Relaxed structures from a DFT study of these cases:
- a 2-atom Sn cluster on TiN(111), with a full layer of F in the places of the next N
- a single Sn adatom on TiN(111), with a full layer of F in the places of the next N
- a 3-atom Sn cluster on TiN(111), with a full layer of F in the places of the next N
- a 4-atom Sn cluster on TiN(111), with a full layer of F in the places of the next N

They can include metastable forms and reference structures, such as a clean host or a free molecule. Learned potentials proposed many of the starting structures, and made any amorphous part.

A slab (F12N36O12SnTi48), relaxed in r2SCAN+rVV10 with the first 48 atoms held:
109
Lattice="10.3475 0 0 -5.1737 8.9612 0 0 0 27.9" pbc="T T F"
O 1.725 0 2
O 6.898 0 2
O -0.862 1.494 2
O 4.311 1.494 2
O 1.725 2.987 2
O 6.898 2.987 2
O -0.862 4.481 2
O 4.311 4.481 2
O -3.449 5.974 2
O 1.725 5.974 2
O -0.862 7.468 2
O 4.311 7.468 2
Ti 3.449 0 2.95
Ti 8.623 0 2.95
Ti 0.862 1.494 2.95
Ti 6.036 1.494 2.95
Ti -1.725 2.987 2.95
Ti 3.449 2.987 2.95
Ti 0.862 4.481 2.95
Ti 6.036 4.481 2.95
Ti -1.725 5.974 2.95
Ti 3.449 5.974 2.95
Ti -4.312 7.468 2.95
Ti 0.862 7.468 2.95
N 0 0 4.17
N 5.174 0 4.17
N 2.587 1.494 4.17
N 7.761 1.494 4.17
N 0 2.987 4.17
N 5.174 2.987 4.17
N -2.587 4.481 4.17
N 2.587 4.481 4.17
N 0 5.974 4.17
N 5.174 5.974 4.17
N -2.587 7.468 4.17
N 2.587 7.468 4.17
Ti 1.725 0 5.389
Ti 6.898 0 5.389
Ti -0.862 1.494 5.389
Ti 4.311 1.494 5.389
Ti 1.725 2.987 5.389
Ti 6.898 2.987 5.389
Ti -0.862 4.481 5.389
Ti 4.311 4.481 5.389
Ti -3.449 5.974 5.389
Ti 1.725 5.974 5.389
Ti -0.862 7.468 5.389
Ti 4.311 7.468 5.389
N 3.449 0.003 6.621
N 8.624 0.002 6.622
N 0.864 1.496 6.624
N 6.037 1.496 6.625
N -1.725 2.989 6.622
N 3.45 2.99 6.622
N 0.865 4.482 6.625
N 6.038 4.483 6.624
N -1.725 5.976 6.622
N 3.451 5.977 6.621
N -4.309 7.47 6.625
N 0.865 7.471 6.624
Ti 5.169 0.001 7.872
Ti 10.345 0.002 7.873
Ti 2.59 1.497 7.869
Ti 7.765 1.495 7.869
Ti -0.005 2.989 7.872
Ti 5.172 2.989 7.873
Ti -2.581 4.481 7.872
Ti 2.592 4.486 7.872
Ti -0.002 5.977 7.865
Ti 5.172 5.975 7.869
Ti -2.58 7.471 7.871
Ti 2.592 7.467 7.872
N 1.728 0.002 9.09
N 6.901 0 9.091
N -0.863 1.495 9.074
N 4.309 1.495 9.078
N 1.727 2.99 9.091
N 6.901 2.99 9.089
N -0.865 4.48 9.079
N 4.309 4.482 9.075
N -3.443 5.975 9.092
N 1.73 5.976 9.091
N -0.865 7.471 9.075
N 4.309 7.469 9.079
Ti 3.459 0.003 10.169
Ti 8.639 0.007 10.171
Ti 0.85 1.491 10.171
Ti 6.027 1.5 10.17
Ti -1.715 2.981 10.169
Ti 3.466 2.988 10.171
Ti 0.858 4.476 10.157
Ti 6.02 4.481 10.171
Ti -1.719 5.978 10.158
Ti 3.467 5.973 10.17
Ti 0.855 7.476 10.157
Ti 6.023 7.471 10.171
F 0.006 0.003 11.442
F 2.585 1.499 11.416
F 7.758 1.496 11.42
F 0.006 3.006 11.439
F 5.181 2.99 11.442
F -2.576 4.491 11.416
F 2.574 4.491 11.422
F 5.181 5.978 11.439
F -2.577 7.465 11.421
F 2.574 7.465 11.416
F 0.007 8.951 11.438
F 0.008 5.979 11.554
Sn 0.029 5.981 13.904

A slab (F12N36O12SnTi48, net moment 1.8 μB), relaxed in RPBE with the first 48 atoms held:
109
Lattice="10.3475 0 0 -5.1737 8.9612 0 0 0 27.9" pbc="T T F"
O 1.725 0 2
O 6.898 0 2
O -0.862 1.494 2
O 4.311 1.494 2
O 1.725 2.987 2
O 6.898 2.987 2
O -0.862 4.481 2
O 4.311 4.481 2
O -3.449 5.974 2
O 1.725 5.974 2
O -0.862 7.468 2
O 4.311 7.468 2
Ti 3.449 0 2.95
Ti 8.623 0 2.95
Ti 0.862 1.494 2.95
Ti 6.036 1.494 2.95
Ti -1.725 2.987 2.95
Ti 3.449 2.987 2.95
Ti 0.862 4.481 2.95
Ti 6.036 4.481 2.95
Ti -1.725 5.974 2.95
Ti 3.449 5.974 2.95
Ti -4.312 7.468 2.95
Ti 0.862 7.468 2.95
N 0 0 4.17
N 5.174 0 4.17
N 2.587 1.494 4.17
N 7.761 1.494 4.17
N 0 2.987 4.17
N 5.174 2.987 4.17
N -2.587 4.481 4.17
N 2.587 4.481 4.17
N 0 5.974 4.17
N 5.174 5.974 4.17
N -2.587 7.468 4.17
N 2.587 7.468 4.17
Ti 1.725 0 5.389
Ti 6.898 0 5.389
Ti -0.862 1.494 5.389
Ti 4.311 1.494 5.389
Ti 1.725 2.987 5.389
Ti 6.898 2.987 5.389
Ti -0.862 4.481 5.389
Ti 4.311 4.481 5.389
Ti -3.449 5.974 5.389
Ti 1.725 5.974 5.389
Ti -0.862 7.468 5.389
Ti 4.311 7.468 5.389
N 3.449 0.001 6.666
N 8.625 0 6.658
N 0.861 1.492 6.658
N 6.035 1.496 6.658
N -1.725 2.987 6.666
N 3.451 2.988 6.658
N 0.861 4.483 6.658
N 6.035 4.479 6.658
N -1.722 5.974 6.658
N 3.45 5.974 6.666
N -4.312 7.47 6.658
N 0.861 7.465 6.658
Ti 0 0 7.925
Ti 2.582 1.502 7.923
Ti 7.756 1.485 7.923
Ti 0.008 2.989 7.924
Ti 5.174 2.987 7.925
Ti -2.59 4.488 7.924
Ti 2.582 4.474 7.924
Ti 0 5.974 7.926
Ti 5.184 5.974 7.923
Ti -2.59 7.46 7.924
Ti 2.582 7.474 7.924
Ti 0.008 8.96 7.924
N 6.898 0 9.118
N 1.724 2.988 9.118
N -3.449 5.974 9.118
N 1.715 0 9.174
N -0.858 1.486 9.174
N 4.316 1.502 9.174
N 6.889 2.987 9.174
N -0.858 4.489 9.179
N 4.316 4.473 9.174
N 1.715 5.974 9.178
N -0.857 7.46 9.178
N 4.316 7.476 9.174
Ti 3.447 0.003 10.269
Ti 8.58 0.001 10.273
Ti 0.885 1.531 10.274
Ti 6.059 1.457 10.273
Ti 3.406 2.987 10.273
Ti 8.621 2.984 10.268
Ti 0.889 4.436 10.27
Ti 6.057 4.519 10.274
Ti -1.776 5.975 10.27
Ti 3.452 5.974 10.269
Ti -4.291 7.43 10.273
Ti 0.889 7.513 10.269
F 0 0 11.531
F 5.174 2.987 11.531
F 2.593 1.483 11.598
F 7.766 1.504 11.598
F -0.011 2.994 11.601
F -2.576 4.474 11.601
F 2.587 4.493 11.601
F 0.001 5.975 11.624
F 5.161 5.974 11.598
F -2.576 7.474 11.601
F 2.587 7.455 11.6
F -0.011 8.955 11.6
Sn -0.031 5.931 14.367

A slab (F12N36O12SnTi48, net moment 1.9 μB), relaxed in r2SCAN+rVV10 with the first 48 atoms held:
109
Lattice="10.3475 0 0 -5.1737 8.9612 0 0 0 27.9" pbc="T T F"
O 1.725 0 2
O 6.898 0 2
O -0.862 1.494 2
O 4.311 1.494 2
O 1.725 2.987 2
O 6.898 2.987 2
O -0.862 4.481 2
O 4.311 4.481 2
O -3.449 5.974 2
O 1.725 5.974 2
O -0.862 7.468 2
O 4.311 7.468 2
Ti 3.449 0 2.95
Ti 8.623 0 2.95
Ti 0.862 1.494 2.95
Ti 6.036 1.494 2.95
Ti -1.725 2.987 2.95
Ti 3.449 2.987 2.95
Ti 0.862 4.481 2.95
Ti 6.036 4.481 2.95
Ti -1.725 5.974 2.95
Ti 3.449 5.974 2.95
Ti -4.312 7.468 2.95
Ti 0.862 7.468 2.95
N 0 0 4.17
N 5.174 0 4.17
N 2.587 1.494 4.17
N 7.761 1.494 4.17
N 0 2.987 4.17
N 5.174 2.987 4.17
N -2.587 4.481 4.17
N 2.587 4.481 4.17
N 0 5.974 4.17
N 5.174 5.974 4.17
N -2.587 7.468 4.17
N 2.587 7.468 4.17
Ti 1.725 0 5.389
Ti 6.898 0 5.389
Ti -0.862 1.494 5.389
Ti 4.311 1.494 5.389
Ti 1.725 2.987 5.389
Ti 6.898 2.987 5.389
Ti -0.862 4.481 5.389
Ti 4.311 4.481 5.389
Ti -3.449 5.974 5.389
Ti 1.725 5.974 5.389
Ti -0.862 7.468 5.389
Ti 4.311 7.468 5.389
N 3.449 0.001 6.632
N 8.625 0 6.623
N 0.861 1.491 6.624
N 6.035 1.496 6.623
N -1.725 2.987 6.632
N 3.451 2.987 6.623
N 0.861 4.484 6.624
N 6.034 4.478 6.625
N -1.721 5.974 6.624
N 3.45 5.974 6.632
N -4.312 7.47 6.623
N 0.86 7.465 6.625
Ti 2.581 1.503 7.876
Ti 7.756 1.486 7.875
Ti 0.01 2.987 7.875
Ti 5.173 2.986 7.869
Ti -2.591 4.489 7.875
Ti 2.582 4.474 7.874
Ti -0.001 5.973 7.872
Ti 5.184 5.975 7.876
Ti -2.59 7.46 7.874
Ti 2.581 7.475 7.875
Ti 0.01 8.96 7.875
Ti 5.173 8.96 7.869
N 6.901 0.004 9.038
N 1.727 2.983 9.038
N 6.893 5.974 9.038
N 1.714 0 9.095
N 4.317 1.503 9.097
N 9.489 1.484 9.095
N 6.888 2.986 9.094
N -0.856 4.492 9.104
N 4.317 4.471 9.095
N 1.712 5.973 9.102
N -0.857 7.456 9.102
N 4.317 7.477 9.097
Ti 3.448 0.001 10.168
Ti 8.578 0 10.175
Ti 0.882 1.531 10.175
Ti 6.059 1.455 10.175
Ti 3.405 2.989 10.175
Ti 8.621 2.985 10.168
Ti 0.895 4.425 10.168
Ti 6.058 4.516 10.175
Ti -1.789 5.975 10.168
Ti 3.45 5.974 10.168
Ti -4.288 7.431 10.175
Ti 0.894 7.522 10.167
F 10.347 -0.001 11.372
F 2.595 1.481 11.438
F 7.768 1.507 11.441
F -0.016 2.991 11.442
F 5.173 2.986 11.372
F -2.575 4.469 11.442
F 2.592 4.496 11.444
F 0 5.975 11.435
F 5.159 5.974 11.438
F -2.576 7.479 11.444
F 2.591 7.453 11.442
F -0.015 8.957 11.442
Sn -0.009 5.958 13.931

A slab (F12N36O12SnTi48, net moment 1.9 μB), relaxed in r2SCAN+rVV10 with the first 48 atoms held:
109
Lattice="10.3475 0 0 -5.1737 8.9612 0 0 0 27.9" pbc="T T F"
O 1.725 0 2
O 6.898 0 2
O -0.862 1.494 2
O 4.311 1.494 2
O 1.725 2.987 2
O 6.898 2.987 2
O -0.862 4.481 2
O 4.311 4.481 2
O -3.449 5.974 2
O 1.725 5.974 2
O -0.862 7.468 2
O 4.311 7.468 2
Ti 3.449 0 2.95
Ti 8.623 0 2.95
Ti 0.862 1.494 2.95
Ti 6.036 1.494 2.95
Ti -1.725 2.987 2.95
Ti 3.449 2.987 2.95
Ti 0.862 4.481 2.95
Ti 6.036 4.481 2.95
Ti -1.725 5.974 2.95
Ti 3.449 5.974 2.95
Ti -4.312 7.468 2.95
Ti 0.862 7.468 2.95
N 0 0 4.17
N 5.174 0 4.17
N 2.587 1.494 4.17
N 7.761 1.494 4.17
N 0 2.987 4.17
N 5.174 2.987 4.17
N -2.587 4.481 4.17
N 2.587 4.481 4.17
N 0 5.974 4.17
N 5.174 5.974 4.17
N -2.587 7.468 4.17
N 2.587 7.468 4.17
Ti 1.725 0 5.389
Ti 6.898 0 5.389
Ti -0.862 1.494 5.389
Ti 4.311 1.494 5.389
Ti 1.725 2.987 5.389
Ti 6.898 2.987 5.389
Ti -0.862 4.481 5.389
Ti 4.311 4.481 5.389
Ti -3.449 5.974 5.389
Ti 1.725 5.974 5.389
Ti -0.862 7.468 5.389
Ti 4.311 7.468 5.389
N 3.452 0.001 6.624
N 8.623 0.001 6.63
N 0.862 1.495 6.625
N 6.035 1.492 6.622
N -1.724 2.987 6.624
N 3.449 2.987 6.63
N 0.862 4.479 6.622
N 6.035 4.483 6.625
N -1.724 5.974 6.63
N 3.452 5.973 6.624
N 0.86 7.469 6.625
N 6.036 7.466 6.622
Ti 5.176 0.002 7.875
Ti 2.584 1.487 7.879
Ti 7.754 1.5 7.877
Ti 0 2.989 7.865
Ti 5.182 2.986 7.868
Ti 2.581 4.488 7.877
Ti 7.758 4.473 7.878
Ti 0.009 5.972 7.878
Ti 5.174 5.978 7.875
Ti -2.591 7.475 7.868
Ti 2.583 7.46 7.866
Ti -5.165 8.958 7.877
N 1.724 0 9.054
N 6.89 0.003 9.092
N -0.859 1.5 9.093
N 4.316 1.486 9.089
N 1.717 2.988 9.091
N 6.899 2.986 9.054
N -0.858 4.474 9.088
N 4.313 4.488 9.094
N 1.724 5.972 9.055
N 6.89 5.974 9.091
N -0.857 7.474 9.094
N 4.318 7.462 9.091
Ti 3.413 0.002 10.174
Ti 8.625 0.001 10.16
Ti 0.883 1.47 10.173
Ti 6.045 1.528 10.173
Ti 3.452 2.98 10.17
Ti 8.593 2.996 10.173
Ti 6.055 4.448 10.174
Ti 0.873 4.503 10.172
Ti -1.729 5.971 10.17
Ti 3.42 5.976 10.165
Ti 0.878 7.442 10.165
Ti -4.29 7.495 10.173
F 10.33 -0.001 11.432
F 2.592 1.503 11.441
F 7.767 1.479 11.428
F 0 2.987 11.388
F 5.163 2.99 11.439
F -2.583 4.49 11.442
F 2.594 4.477 11.428
F -0.006 5.979 11.432
F 5.17 5.976 11.383
F -2.58 7.459 11.435
F 0.005 8.959 11.384
F 2.593 7.481 11.517
Sn 2.595 7.49 14

A slab (F12N36O12SnTi48, net moment 0.3 μB), relaxed in r2SCAN+rVV10 with the first 48 atoms held:
109
Lattice="10.3475 0 0 -5.1737 8.9612 0 0 0 27.9" pbc="T T F"
O 1.725 0 2
O 6.898 0 2
O -0.862 1.494 2
O 4.311 1.494 2
O 1.725 2.987 2
O 6.898 2.987 2
O -0.862 4.481 2
O 4.311 4.481 2
O -3.449 5.974 2
O 1.725 5.974 2
O -0.862 7.468 2
O 4.311 7.468 2
Ti 3.449 0 2.95
Ti 8.623 0 2.95
Ti 0.862 1.494 2.95
Ti 6.036 1.494 2.95
Ti -1.725 2.987 2.95
Ti 3.449 2.987 2.95
Ti 0.862 4.481 2.95
Ti 6.036 4.481 2.95
Ti -1.725 5.974 2.95
Ti 3.449 5.974 2.95
Ti -4.312 7.468 2.95
Ti 0.862 7.468 2.95
N 0 0 4.17
N 5.174 0 4.17
N 2.587 1.494 4.17
N 7.761 1.494 4.17
N 0 2.987 4.17
N 5.174 2.987 4.17
N -2.587 4.481 4.17
N 2.587 4.481 4.17
N 0 5.974 4.17
N 5.174 5.974 4.17
N -2.587 7.468 4.17
N 2.587 7.468 4.17
Ti 1.725 0 5.389
Ti 6.898 0 5.389
Ti -0.862 1.494 5.389
Ti 4.311 1.494 5.389
Ti 1.725 2.987 5.389
Ti 6.898 2.987 5.389
Ti -0.862 4.481 5.389
Ti 4.311 4.481 5.389
Ti -3.449 5.974 5.389
Ti 1.725 5.974 5.389
Ti -0.862 7.468 5.389
Ti 4.311 7.468 5.389
N 3.454 0.002 6.623
N 0.872 1.51 6.62
N 6.031 1.497 6.621
N -1.724 2.985 6.622
N 3.451 2.989 6.631
N 0.866 4.481 6.626
N 6.014 4.481 6.62
N -1.724 5.976 6.622
N 3.451 5.973 6.63
N 0.872 7.452 6.62
N 6.031 7.465 6.621
N 3.454 8.959 6.623
Ti 0.02 0.02 7.83
Ti 7.731 4.48 7.821
Ti 0.019 8.942 7.83
Ti 2.591 1.49 7.878
Ti 7.753 1.486 7.871
Ti -0.005 2.99 7.867
Ti 5.17 2.981 7.892
Ti 2.591 4.481 7.868
Ti -0.005 5.972 7.867
Ti 5.17 5.98 7.892
Ti -2.594 7.476 7.872
Ti 2.591 7.471 7.879
N 1.736 0.03 9.048
N 1.735 8.931 9.049
N -0.853 1.5 9.078
N 4.292 1.53 9.119
N 1.739 2.99 9.094
N 6.881 2.981 9.053
N -0.87 4.481 9.073
N 4.317 4.481 9.137
N 1.74 5.972 9.092
N 6.881 5.981 9.054
N 4.291 7.431 9.118
N -0.853 7.462 9.079
Ti 6.062 1.437 10.132
Ti 8.576 3.004 10.14
Ti -1.77 5.958 10.14
Ti -4.286 7.526 10.132
Ti 3.458 -0.001 10.151
Ti 8.633 0.002 10.15
Ti 0.881 1.49 10.177
Ti 0.926 4.482 10.209
Ti 6.088 4.48 10.176
Ti 0.881 7.469 10.178
Ti 3.38 3.103 10.348
Ti 3.379 5.859 10.348
F 0.004 0.012 11.411
F 7.766 1.486 11.394
F 5.327 2.841 11.365
F -0.16 2.927 11.395
F -2.571 4.481 11.442
F -0.161 6.033 11.398
F 5.326 6.12 11.364
F -2.582 7.476 11.394
F 2.62 7.562 11.45
F 0.004 8.949 11.409
F 2.619 1.401 11.45
F 3.824 4.479 11.94
Sn 1.88 4.486 12.826

A slab (F12N36O12SnTi48, net moment 1.8 μB), relaxed in RPBE with the first 48 atoms held:
109
Lattice="10.3475 0 0 -5.1737 8.9612 0 0 0 27.9" pbc="T T F"
O 1.725 0 2
O 6.898 0 2
O -0.862 1.494 2
O 4.311 1.494 2
O 1.725 2.987 2
O 6.898 2.987 2
O -0.862 4.481 2
O 4.311 4.481 2
O -3.449 5.974 2
O 1.725 5.974 2
O -0.862 7.468 2
O 4.311 7.468 2
Ti 3.449 0 2.95
Ti 8.623 0 2.95
Ti 0.862 1.494 2.95
Ti 6.036 1.494 2.95
Ti -1.725 2.987 2.95
Ti 3.449 2.987 2.95
Ti 0.862 4.481 2.95
Ti 6.036 4.481 2.95
Ti -1.725 5.974 2.95
Ti 3.449 5.974 2.95
Ti -4.312 7.468 2.95
Ti 0.862 7.468 2.95
N 0 0 4.17
N 5.174 0 4.17
N 2.587 1.494 4.17
N 7.761 1.494 4.17
N 0 2.987 4.17
N 5.174 2.987 4.17
N -2.587 4.481 4.17
N 2.587 4.481 4.17
N 0 5.974 4.17
N 5.174 5.974 4.17
N -2.587 7.468 4.17
N 2.587 7.468 4.17
Ti 1.725 0 5.389
Ti 6.898 0 5.389
Ti -0.862 1.494 5.389
Ti 4.311 1.494 5.389
Ti 1.725 2.987 5.389
Ti 6.898 2.987 5.389
Ti -0.862 4.481 5.389
Ti 4.311 4.481 5.389
Ti -3.449 5.974 5.389
Ti 1.725 5.974 5.389
Ti -0.862 7.468 5.389
Ti 4.311 7.468 5.389
N 3.449 0.001 6.666
N 8.625 0 6.658
N 0.861 1.492 6.658
N 6.034 1.496 6.658
N -1.725 2.987 6.666
N 3.452 2.988 6.658
N 0.861 4.483 6.659
N 6.035 4.478 6.658
N -1.722 5.974 6.659
N 3.45 5.974 6.666
N -4.312 7.47 6.658
N 0.861 7.465 6.658
Ti 0 0 7.926
Ti 2.582 1.502 7.921
Ti 7.756 1.485 7.921
Ti 0.008 2.988 7.924
Ti 5.174 2.987 7.926
Ti -2.59 4.488 7.924
Ti 2.582 4.474 7.924
Ti 0 5.974 7.925
Ti 5.184 5.974 7.921
Ti -2.59 7.46 7.924
Ti 2.582 7.474 7.924
Ti 0.008 8.96 7.924
N 6.898 0 9.116
N 1.724 2.987 9.117
N -3.449 5.974 9.117
N 1.715 0.001 9.174
N -0.858 1.486 9.174
N 4.316 1.502 9.174
N 6.889 2.987 9.174
N -0.858 4.489 9.179
N 4.317 4.473 9.174
N 1.715 5.974 9.179
N -0.858 7.46 9.179
N 4.316 7.476 9.174
Ti 3.447 0.003 10.269
Ti 8.578 0.001 10.274
Ti 0.885 1.532 10.274
Ti 6.059 1.456 10.274
Ti 3.405 2.987 10.274
Ti 8.621 2.984 10.269
Ti 0.888 4.435 10.27
Ti 6.058 4.519 10.274
Ti -1.777 5.974 10.27
Ti 3.453 5.974 10.269
Ti -4.29 7.429 10.274
Ti 0.888 7.513 10.27
F 0 0 11.53
F 5.174 2.987 11.53
F 2.593 1.483 11.599
F 7.767 1.504 11.599
F -0.011 2.994 11.601
F -2.575 4.474 11.601
F 2.587 4.494 11.601
F -0.002 5.971 11.621
F 5.161 5.974 11.599
F -2.575 7.475 11.601
F 2.587 7.455 11.601
F -0.011 8.955 11.601
Sn 0.003 5.985 14.379

A slab (F12N36O12SnTi48, net moment 1.8 μB), relaxed in PBEsol with the first 48 atoms held:
109
Lattice="10.3475 0 0 -5.1737 8.9612 0 0 0 27.9" pbc="T T F"
O 1.725 0 2
O 6.898 0 2
O -0.862 1.494 2
O 4.311 1.494 2
O 1.725 2.987 2
O 6.898 2.987 2
O -0.862 4.481 2
O 4.311 4.481 2
O -3.449 5.974 2
O 1.725 5.974 2
O -0.862 7.468 2
O 4.311 7.468 2
Ti 3.449 0 2.95
Ti 8.623 0 2.95
Ti 0.862 1.494 2.95
Ti 6.036 1.494 2.95
Ti -1.725 2.987 2.95
Ti 3.449 2.987 2.95
Ti 0.862 4.481 2.95
Ti 6.036 4.481 2.95
Ti -1.725 5.974 2.95
Ti 3.449 5.974 2.95
Ti -4.312 7.468 2.95
Ti 0.862 7.468 2.95
N 0 0 4.17
N 5.174 0 4.17
N 2.587 1.494 4.17
N 7.761 1.494 4.17
N 0 2.987 4.17
N 5.174 2.987 4.17
N -2.587 4.481 4.17
N 2.587 4.481 4.17
N 0 5.974 4.17
N 5.174 5.974 4.17
N -2.587 7.468 4.17
N 2.587 7.468 4.17
Ti 1.725 0 5.389
Ti 6.898 0 5.389
Ti -0.862 1.494 5.389
Ti 4.311 1.494 5.389
Ti 1.725 2.987 5.389
Ti 6.898 2.987 5.389
Ti -0.862 4.481 5.389
Ti 4.311 4.481 5.389
Ti -3.449 5.974 5.389
Ti 1.725 5.974 5.389
Ti -0.862 7.468 5.389
Ti 4.311 7.468 5.389
N 3.449 0.002 6.611
N 8.622 0 6.614
N 0.862 1.495 6.614
N 6.036 1.493 6.614
N 3.448 2.988 6.614
N 8.622 2.986 6.611
N 0.863 4.481 6.614
N 6.037 4.481 6.614
N -1.725 5.974 6.614
N 3.451 5.974 6.611
N -4.311 7.468 6.614
N 0.862 7.468 6.614
Ti -0.001 -0.001 7.848
Ti 5.17 0 7.849
Ti -0.004 2.99 7.849
Ti 5.173 2.987 7.848
Ti -2.583 4.478 7.849
Ti 2.588 4.485 7.849
Ti -0.001 5.974 7.85
Ti -2.584 7.47 7.849
Ti 2.588 7.464 7.849
Ti 2.587 1.495 7.851
Ti 7.76 1.493 7.851
Ti 5.174 5.975 7.851
N 1.725 0.001 9.049
N 6.898 2.988 9.049
N 6.899 0 9.052
N -0.862 1.494 9.05
N 4.312 1.494 9.054
N 1.725 2.987 9.053
N -0.861 4.482 9.059
N 4.312 4.481 9.05
N -3.449 5.974 9.053
N 1.723 5.975 9.055
N -0.861 7.467 9.056
N 4.312 7.468 9.054
Ti 3.447 0 10.126
Ti 8.627 0.003 10.127
Ti 0.86 1.489 10.126
Ti 6.036 1.499 10.127
Ti 3.454 2.989 10.127
Ti 8.62 2.984 10.126
Ti 0.872 4.469 10.118
Ti 6.034 4.476 10.126
Ti -1.741 5.976 10.119
Ti 3.449 5.973 10.127
Ti -4.312 7.473 10.126
Ti 0.87 7.481 10.118
F 0 0 11.386
F 2.587 1.494 11.38
F 7.761 1.494 11.384
F 0 2.995 11.385
F 5.174 2.987 11.386
F -2.581 4.485 11.387
F 2.58 4.484 11.389
F 5.174 5.974 11.379
F -2.581 7.465 11.389
F 2.58 7.465 11.387
F 0 8.954 11.386
F 0.002 5.975 11.481
Sn -0.006 5.963 13.908

A slab (F12N36O12Sn2Ti48), relaxed in r2SCAN+rVV10 with the first 48 atoms held:
110
Lattice="10.3475 0 0 -5.1737 8.9612 0 0 0 27.9" pbc="T T F"
O 1.725 0 2
O 6.898 0 2
O -0.862 1.494 2
O 4.311 1.494 2
O 1.725 2.987 2
O 6.898 2.987 2
O -0.862 4.481 2
O 4.311 4.481 2
O -3.449 5.974 2
O 1.725 5.974 2
O -0.862 7.468 2
O 4.311 7.468 2
Ti 3.449 0 2.95
Ti 8.623 0 2.95
Ti 0.862 1.494 2.95
Ti 6.036 1.494 2.95
Ti -1.725 2.987 2.95
Ti 3.449 2.987 2.95
Ti 0.862 4.481 2.95
Ti 6.036 4.481 2.95
Ti -1.725 5.974 2.95
Ti 3.449 5.974 2.95
Ti -4.312 7.468 2.95
Ti 0.862 7.468 2.95
N 0 0 4.17
N 5.174 0 4.17
N 2.587 1.494 4.17
N 7.761 1.494 4.17
N 0 2.987 4.17
N 5.174 2.987 4.17
N -2.587 4.481 4.17
N 2.587 4.481 4.17
N 0 5.974 4.17
N 5.174 5.974 4.17
N -2.587 7.468 4.17
N 2.587 7.468 4.17
Ti 1.725 0 5.389
Ti 6.898 0 5.389
Ti -0.862 1.494 5.389
Ti 4.311 1.494 5.389
Ti 1.725 2.987 5.389
Ti 6.898 2.987 5.389
Ti -0.862 4.481 5.389
Ti 4.311 4.481 5.389
Ti -3.449 5.974 5.389
Ti 1.725 5.974 5.389
Ti -0.862 7.468 5.389
Ti 4.311 7.468 5.389
N 3.45 0.004 6.623
N 8.625 0.002 6.621
N 0.865 1.496 6.623
N 6.037 1.497 6.625
N -1.724 2.99 6.623
N 3.45 2.99 6.621
N 0.864 4.483 6.625
N 6.038 4.483 6.623
N -1.724 5.976 6.621
N 3.45 5.978 6.623
N -4.309 7.47 6.625
N 0.865 7.47 6.623
Ti -0.001 0.003 7.872
Ti 5.174 0 7.869
Ti 2.59 1.497 7.872
Ti 7.765 1.493 7.871
Ti -0.001 2.986 7.87
Ti 5.171 2.991 7.871
Ti -2.585 4.484 7.87
Ti 2.591 4.483 7.872
Ti -0.002 5.978 7.872
Ti 5.172 5.974 7.872
Ti -2.582 7.468 7.871
Ti 2.589 7.472 7.869
N 1.73 0.004 9.091
N 6.902 0 9.087
N -0.861 1.496 9.071
N 4.308 1.497 9.086
N 1.728 2.986 9.086
N 6.901 2.991 9.089
N -0.864 4.483 9.084
N 4.311 4.482 9.072
N -3.447 5.973 9.086
N 1.726 5.979 9.091
N -0.864 7.468 9.07
N 4.31 7.47 9.087
Ti 8.636 0.018 10.163
Ti 0.85 1.498 10.171
Ti 6.036 1.499 10.162
Ti -1.712 2.981 10.169
Ti 3.456 2.999 10.172
Ti 0.859 4.477 10.169
Ti 6.022 4.486 10.171
Ti -1.719 5.984 10.169
Ti 3.465 5.96 10.165
Ti 0.845 7.469 10.157
Ti 6.036 7.465 10.171
Ti -1.718 8.954 10.166
F 2.592 1.495 11.406
F 7.754 1.492 11.421
F 0.004 2.993 11.432
F 5.181 2.981 11.427
F -2.586 4.483 11.405
F 2.584 4.495 11.424
F 0.009 5.982 11.421
F 5.175 5.982 11.433
F -2.58 7.476 11.424
F 5.173 8.96 11.426
F 2.57 7.48 11.469
F 0.023 8.958 11.499
Sn 2.509 7.476 14.023
Sn 0.095 8.919 14.043
